HSE06 + spin-orbit coupling gives holes in orthorhombic Sb2Se3 [Pnma] a thermoelectric power (TEP) at 300 K with doping of 1e+18 per cubic centimetre of 588 μV/K, a thermoelectric power (TEP) at 300 K with doping of 1e+19 per cubic centimetre of 390 μV/K, a thermoelectric power (TEP) at 300 K with doping of 1e+20 per cubic centimetre of 194 μV/K and a thermoelectric power (TEP) at 300 K with doping of 1e+21 per cubic centimetre of 39 μV/K.
r2SCAN + spin-orbit coupling predicts that p-type carriers in orthorhombic Bi2TiO5 [Pnma] has a thermoelectric power (TEP) at 300 K with doping of 1e+18 per cubic centimetre of 660 μV/K, a thermoelectric power (TEP) at 300 K with doping of 1e+19 per cubic centimetre of 461 μV/K, a thermoelectric power (TEP) at 300 K with doping of 1e+20 per cubic centimetre of 264 μV/K and a thermoelectric power (TEP) at 300 K with doping of 1e+21 per cubic centimetre of 90 μV/K.
r2SCAN + spin-orbit coupling gives electrons in LaVO4 [P4/nbm] a thermoelectric power (TEP) at 300 K with doping of 1e+18 per cubic centimetre of -543 μV/K, a thermoelectric power (TEP) at 300 K with doping of 1e+19 per cubic centimetre of -347 μV/K, a thermoelectric power (TEP) at 300 K with doping of 1e+20 per cubic centimetre of -176 μV/K and a thermoelectric power (TEP) at 300 K with doping of 1e+21 per cubic centimetre of -98 μV/K.
DFT-HSE06 gives free carriers (electrons) in PbFCl-type NdSF a thermoelectric power (TEP) at 300 K with doping of 1e+18 per cubic centimetre of -382 μV/K, a thermoelectric power (TEP) at 300 K with doping of 1e+19 per cubic centimetre of -194 μV/K and a thermoelectric power (TEP) at 300 K with doping of 1e+20 per cubic centimetre of -58 μV/K.
HSE06 + spin-orbit coupling predicts that holes in HgZnO2 [R-3m] has a thermoelectric power (TEP) at 300 K with doping of 1e+18 per cubic centimetre of 724 μV/K, a thermoelectric power (TEP) at 300 K with doping of 1e+19 per cubic centimetre of 526 μV/K, a thermoelectric power (TEP) at 300 K with doping of 1e+20 per cubic centimetre of 330 μV/K and a thermoelectric power (TEP) at 300 K with doping of 1e+21 per cubic centimetre of 151 μV/K.
r2SCAN + spin-orbit coupling gives free carriers (electrons) in coesite (silica) [C2/c] a thermoelectric power (TEP) at 300 K with doping of 1e+18 per cubic centimetre of -398 μV/K, a thermoelectric power (TEP) at 300 K with doping of 1e+19 per cubic centimetre of -208 μV/K and a thermoelectric power (TEP) at 300 K with doping of 1e+20 per cubic centimetre of -66 μV/K.
HSE06 + spin-orbit coupling gives p-type carriers in tetragonal CdGa2SnAs4 [I-42m] a thermoelectric power (TEP) at 300 K with doping of 1e+18 per cubic centimetre of 378 μV/K, a thermoelectric power (TEP) at 300 K with doping of 1e+19 per cubic centimetre of 216 μV/K, a thermoelectric power (TEP) at 300 K with doping of 1e+20 per cubic centimetre of 99 μV/K and a thermoelectric power (TEP) at 300 K with doping of 1e+21 per cubic centimetre of 39 μV/K.
HSE06 + spin-orbit coupling gives free carriers (electrons) in monoclinic tin(II) oxalate [C2/c] a thermoelectric power (TEP) at 300 K with doping of 1e+18 per cubic centimetre of -726 μV/K, a thermoelectric power (TEP) at 300 K with doping of 1e+19 per cubic centimetre of -527 μV/K, a thermoelectric power (TEP) at 300 K with doping of 1e+20 per cubic centimetre of -330 μV/K and a thermoelectric power (TEP) at 300 K with doping of 1e+21 per cubic centimetre of -143 μV/K.
r2SCAN + spin-orbit coupling gives p-type carriers in monoclinic InAsTe3 [P21/m] (remark: The undoped crystal's own electrons and holes change the coefficient by 10 μV/K or more up to 10²⁰ per cm³ at 300 K, up to 10²¹ at 600 K and up to 10²¹ at 900 K, and the second set's often at heavier doping and lower temperature too. Those values, of which some even have their sign reversed, hang on the overlap, and on giving electrons and holes the same relaxation time. r2SCAN can close a real gap. HSE06 gives these bands a gap of 0.09 eV) a thermoelectric power (TEP) at 300 K with doping of 1e+18 per cubic centimetre of 15 μV/K, a thermoelectric power (TEP) at 300 K with doping of 1e+19 per cubic centimetre of 35 μV/K, a thermoelectric power (TEP) at 300 K with doping of 1e+20 per cubic centimetre of 118 μV/K and a thermoelectric power (TEP) at 300 K with doping of 1e+21 per cubic centimetre of 67 μV/K.
HSE06 + spin-orbit coupling gives p-type carriers in double perovskite barium indium tantalate a thermoelectric power (TEP) at 300 K with doping of 1e+18 per cubic centimetre of 750 μV/K, a thermoelectric power (TEP) at 300 K with doping of 1e+19 per cubic centimetre of 552 μV/K, a thermoelectric power (TEP) at 300 K with doping of 1e+20 per cubic centimetre of 355 μV/K and a thermoelectric power (TEP) at 300 K with doping of 1e+21 per cubic centimetre of 172 μV/K.
r2SCAN + spin-orbit coupling gives p-type carriers in triclinic KSn(SO4)F [P-1] a thermoelectric power (TEP) at 300 K with doping of 1e+18 per cubic centimetre of 549 μV/K, a thermoelectric power (TEP) at 300 K with doping of 1e+19 per cubic centimetre of 352 μV/K, a thermoelectric power (TEP) at 300 K with doping of 1e+20 per cubic centimetre of 169 μV/K and a thermoelectric power (TEP) at 300 K with doping of 1e+21 per cubic centimetre of 52 μV/K.
HSE06 + spin-orbit coupling predicts that free carriers (electrons) in kuksite (Pb3Zn3(TeO6)(PO4)2) has a thermoelectric power (TEP) at 300 K with doping of 1e+18 per cubic centimetre of -419 μV/K, a thermoelectric power (TEP) at 300 K with doping of 1e+19 per cubic centimetre of -227 μV/K and a thermoelectric power (TEP) at 300 K with doping of 1e+20 per cubic centimetre of -75 μV/K.
HSE06 + spin-orbit coupling gives p-type carriers in orthorhombic (H3O)LiSO4 [Pna21] (remark: The holes are so heavy that they may hop rather than move in bands, which the calculation assumes) a thermoelectric power (TEP) at 300 K with doping of 1e+18 per cubic centimetre of 766 μV/K, a thermoelectric power (TEP) at 300 K with doping of 1e+19 per cubic centimetre of 568 μV/K, a thermoelectric power (TEP) at 300 K with doping of 1e+20 per cubic centimetre of 370 μV/K and a thermoelectric power (TEP) at 300 K with doping of 1e+21 per cubic centimetre of 178 μV/K.
r2SCAN + spin-orbit coupling gives free carriers (electrons) in monoclinic CaCuScSe3 [P21/m] (remark: The undoped crystal's own electrons and holes change the coefficient by 10 μV/K or more up to 10¹⁸ per cm³ at 600 K and up to 10¹⁹ at 900 K, and the second set's often at heavier doping and lower temperature too. Those values hang on the gap, and on giving electrons and holes the same relaxation time. r2SCAN usually makes a gap too narrow. HSE06 gives these bands a gap of 1.21 eV) a thermoelectric power (TEP) at 300 K with doping of 1e+18 per cubic centimetre of -490 μV/K, a thermoelectric power (TEP) at 300 K with doping of 1e+19 per cubic centimetre of -294 μV/K, a thermoelectric power (TEP) at 300 K with doping of 1e+20 per cubic centimetre of -112 μV/K and a thermoelectric power (TEP) at 300 K with doping of 1e+21 per cubic centimetre of -22 μV/K.
r2SCAN + spin-orbit coupling gives p-type carriers in trigonal ordered Hg0.5Cd0.5Te [P3m1] (remark: The undoped crystal's own electrons and holes change the coefficient by 10 μV/K or more up to 10¹⁹ per cm³ at 300 K, up to 10¹⁹ at 600 K and up to 10²⁰ at 900 K, and the second set's often at heavier doping and lower temperature too. Those values, of which some even have their sign reversed, hang on the gap, and on giving electrons and holes the same relaxation time. r2SCAN usually makes a gap too narrow. HSE06 gives these bands a gap of 0.34 eV) a thermoelectric power (TEP) at 300 K with doping of 1e+18 per cubic centimetre of 22 μV/K, a thermoelectric power (TEP) at 300 K with doping of 1e+19 per cubic centimetre of 202 μV/K, a thermoelectric power (TEP) at 300 K with doping of 1e+20 per cubic centimetre of 101 μV/K and a thermoelectric power (TEP) at 300 K with doping of 1e+21 per cubic centimetre of 25 μV/K.
r2SCAN + spin-orbit coupling predicts that free carriers (electrons) in tetragonal AgBiCr4O14 [I4] (remark: The electrons are so heavy that they may hop rather than move in bands, which the calculation assumes) has a thermoelectric power (TEP) at 300 K with doping of 1e+18 per cubic centimetre of -744 μV/K, a thermoelectric power (TEP) at 300 K with doping of 1e+19 per cubic centimetre of -546 μV/K, a thermoelectric power (TEP) at 300 K with doping of 1e+20 per cubic centimetre of -347 μV/K and a thermoelectric power (TEP) at 300 K with doping of 1e+21 per cubic centimetre of -146 μV/K.
HSE06 + spin-orbit coupling predicts that p-type carriers in orthorhombic rubidium cadmium bromide [Pnma] has a thermoelectric power (TEP) at 300 K with doping of 1e+18 per cubic centimetre of 679 μV/K, a thermoelectric power (TEP) at 300 K with doping of 1e+19 per cubic centimetre of 481 μV/K, a thermoelectric power (TEP) at 300 K with doping of 1e+20 per cubic centimetre of 289 μV/K and a thermoelectric power (TEP) at 300 K with doping of 1e+21 per cubic centimetre of 117 μV/K.
HSE06 + spin-orbit coupling predicts that free carriers (electrons) in rhombohedral magnesium indium selenide [R-3m] has a thermoelectric power (TEP) at 300 K with doping of 1e+18 per cubic centimetre of -248 μV/K, a thermoelectric power (TEP) at 300 K with doping of 1e+19 per cubic centimetre of -91 μV/K and a thermoelectric power (TEP) at 300 K with doping of 1e+20 per cubic centimetre of -24 μV/K.
r2SCAN + spin-orbit coupling predicts that free carriers (electrons) in monoclinic Y(CN2)F [P21/m] has a thermoelectric power (TEP) at 300 K with doping of 1e+18 per cubic centimetre of -543 μV/K, a thermoelectric power (TEP) at 300 K with doping of 1e+19 per cubic centimetre of -346 μV/K, a thermoelectric power (TEP) at 300 K with doping of 1e+20 per cubic centimetre of -159 μV/K and a thermoelectric power (TEP) at 300 K with doping of 1e+21 per cubic centimetre of -39 μV/K.
HSE06 + spin-orbit coupling predicts that p-type carriers in orthorhombic Cs2LiVO4 [Cmc21] (remark: The holes are so heavy that they may hop rather than move in bands, which the calculation assumes) has a thermoelectric power (TEP) at 300 K with doping of 1e+18 per cubic centimetre of 768 μV/K, a thermoelectric power (TEP) at 300 K with doping of 1e+19 per cubic centimetre of 569 μV/K, a thermoelectric power (TEP) at 300 K with doping of 1e+20 per cubic centimetre of 371 μV/K and a thermoelectric power (TEP) at 300 K with doping of 1e+21 per cubic centimetre of 173 μV/K.
HSE06 + spin-orbit coupling predicts that free carriers (electrons) in monoclinic rubidium hexacyanocobaltate(III) [P21/c] (remark: The electrons are so heavy that they may hop rather than move in bands, which the calculation assumes) has a thermoelectric power (TEP) at 300 K with doping of 1e+18 per cubic centimetre of -763 μV/K, a thermoelectric power (TEP) at 300 K with doping of 1e+19 per cubic centimetre of -564 μV/K, a thermoelectric power (TEP) at 300 K with doping of 1e+20 per cubic centimetre of -366 μV/K and a thermoelectric power (TEP) at 300 K with doping of 1e+21 per cubic centimetre of -165 μV/K.
r2SCAN + spin-orbit coupling gives free carriers (electrons) in rhombohedral CaGa2As2O7 [R32] a thermoelectric power (TEP) at 300 K with doping of 1e+18 per cubic centimetre of -657 μV/K, a thermoelectric power (TEP) at 300 K with doping of 1e+19 per cubic centimetre of -459 μV/K, a thermoelectric power (TEP) at 300 K with doping of 1e+20 per cubic centimetre of -261 μV/K and a thermoelectric power (TEP) at 300 K with doping of 1e+21 per cubic centimetre of -75 μV/K.
r2SCAN + spin-orbit coupling gives free carriers (electrons) in tetragonal bismuth copper oxysulfide [P4/nmm] (remark: The undoped crystal's own electrons and holes change the coefficient by 10 μV/K or more up to 10¹⁹ per cm³ at 600 K and up to 10¹⁹ at 900 K, and the second set's often at heavier doping and lower temperature too. Those values hang on the gap, and on giving electrons and holes the same relaxation time. r2SCAN usually makes a gap too narrow. HSE06 gives these bands a gap of 0.97 eV) a thermoelectric power (TEP) at 300 K with doping of 1e+18 per cubic centimetre of -324 μV/K, a thermoelectric power (TEP) at 300 K with doping of 1e+19 per cubic centimetre of -148 μV/K and a thermoelectric power (TEP) at 300 K with doping of 1e+20 per cubic centimetre of -66 μV/K.
HSE06 + spin-orbit coupling gives holes in Ba4InTaO8 [Cmmm] a thermoelectric power (TEP) at 300 K with doping of 1e+18 per cubic centimetre of 591 μV/K, a thermoelectric power (TEP) at 300 K with doping of 1e+19 per cubic centimetre of 395 μV/K, a thermoelectric power (TEP) at 300 K with doping of 1e+20 per cubic centimetre of 218 μV/K and a thermoelectric power (TEP) at 300 K with doping of 1e+21 per cubic centimetre of 127 μV/K.
HSE06 + spin-orbit coupling predicts that p-type carriers in monoclinic aluminum niobate (remark: The holes are so heavy that they may hop rather than move in bands, which the calculation assumes) has a thermoelectric power (TEP) at 300 K with doping of 1e+18 per cubic centimetre of 767 μV/K, a thermoelectric power (TEP) at 300 K with doping of 1e+19 per cubic centimetre of 569 μV/K, a thermoelectric power (TEP) at 300 K with doping of 1e+20 per cubic centimetre of 372 μV/K and a thermoelectric power (TEP) at 300 K with doping of 1e+21 per cubic centimetre of 186 μV/K.
r2SCAN + spin-orbit coupling predicts that p-type carriers in hexagonal YbZnSn [P63mc] (remark: The undoped crystal's own electrons and holes change the coefficient by 10 μV/K or more up to 10²¹ per cm³ at 300 K, up to 10²¹ at 600 K and up to 10²¹ at 900 K, and the second set's often at heavier doping and lower temperature too. Those values, of which some even have their sign reversed, hang on the overlap, and on giving electrons and holes the same relaxation time. r2SCAN can close a real gap) has a thermoelectric power (TEP) at 300 K with doping of 1e+18 per cubic centimetre of -58 μV/K, a thermoelectric power (TEP) at 300 K with doping of 1e+19 per cubic centimetre of -58 μV/K, a thermoelectric power (TEP) at 300 K with doping of 1e+20 per cubic centimetre of -59 μV/K and a thermoelectric power (TEP) at 300 K with doping of 1e+21 per cubic centimetre of -68 μV/K.
r2SCAN + spin-orbit coupling predicts that p-type carriers in orthorhombic Mg2WO5 [Cmcm] has a thermoelectric power (TEP) at 300 K with doping of 1e+18 per cubic centimetre of 597 μV/K, a thermoelectric power (TEP) at 300 K with doping of 1e+19 per cubic centimetre of 400 μV/K, a thermoelectric power (TEP) at 300 K with doping of 1e+20 per cubic centimetre of 212 μV/K and a thermoelectric power (TEP) at 300 K with doping of 1e+21 per cubic centimetre of 76 μV/K.
HSE06 + spin-orbit coupling predicts that p-type carriers in tetragonal barium calcium tungstate [I4/m] has a thermoelectric power (TEP) at 300 K with doping of 1e+18 per cubic centimetre of 780 μV/K, a thermoelectric power (TEP) at 300 K with doping of 1e+19 per cubic centimetre of 582 μV/K, a thermoelectric power (TEP) at 300 K with doping of 1e+20 per cubic centimetre of 384 μV/K and a thermoelectric power (TEP) at 300 K with doping of 1e+21 per cubic centimetre of 188 μV/K.
HSE06 + spin-orbit coupling gives p-type carriers in tetragonal indium monoxide [I4/mmm] a thermoelectric power (TEP) at 300 K with doping of 1e+18 per cubic centimetre of 530 μV/K, a thermoelectric power (TEP) at 300 K with doping of 1e+19 per cubic centimetre of 333 μV/K, a thermoelectric power (TEP) at 300 K with doping of 1e+20 per cubic centimetre of 148 μV/K and a thermoelectric power (TEP) at 300 K with doping of 1e+21 per cubic centimetre of 34 μV/K.
r2SCAN + spin-orbit coupling gives p-type carriers in tetragonal CuAuIn2Se4 [I-42m] (remark: The undoped crystal's own electrons and holes change the coefficient by 10 μV/K or more up to 10¹⁹ per cm³ at 300 K, up to 10²⁰ at 600 K and up to 10²⁰ at 900 K, and the second set's often at heavier doping and lower temperature too. Those values, of which some even have their sign reversed, hang on the gap, and on giving electrons and holes the same relaxation time. r2SCAN usually makes a gap too narrow. HSE06 gives these bands a gap of 0.22 eV) a thermoelectric power (TEP) at 300 K with doping of 1e+18 per cubic centimetre of -30 μV/K, a thermoelectric power (TEP) at 300 K with doping of 1e+19 per cubic centimetre of 96 μV/K, a thermoelectric power (TEP) at 300 K with doping of 1e+20 per cubic centimetre of 159 μV/K and a thermoelectric power (TEP) at 300 K with doping of 1e+21 per cubic centimetre of 56 μV/K.
HSE06 + spin-orbit coupling gives holes in SrLa4Al4TiO15 [Cmmm] a thermoelectric power (TEP) at 300 K with doping of 1e+18 per cubic centimetre of 696 μV/K, a thermoelectric power (TEP) at 300 K with doping of 1e+19 per cubic centimetre of 498 μV/K, a thermoelectric power (TEP) at 300 K with doping of 1e+20 per cubic centimetre of 305 μV/K and a thermoelectric power (TEP) at 300 K with doping of 1e+21 per cubic centimetre of 129 μV/K.
r2SCAN + spin-orbit coupling gives free carriers (electrons) in triclinic Sr4Sn4O11 [P1] a thermoelectric power (TEP) at 300 K with doping of 1e+18 per cubic centimetre of -540 μV/K, a thermoelectric power (TEP) at 300 K with doping of 1e+19 per cubic centimetre of -346 μV/K, a thermoelectric power (TEP) at 300 K with doping of 1e+20 per cubic centimetre of -173 μV/K and a thermoelectric power (TEP) at 300 K with doping of 1e+21 per cubic centimetre of -72 μV/K.